- Mg3NbSbO8 [R3m]: DFT (LDA) (remark: doubtful: it includes the strain energy of another functional's geometry) E_mix (ref. Mg3Sb2O8 and Mg3Nb2O8, both R-3m) -0.662 meV per atom